Tl (10-10) deposited on SrSiO3 (11-1); r2SCAN+rVV10; shortest distance across 2.66 Å; interface dipole 0.05 eV
TaIr3 (110) deposited on BAs (110); r2SCAN+rVV10; shortest distance across 2.04 Å; interface dipole -0.38 eV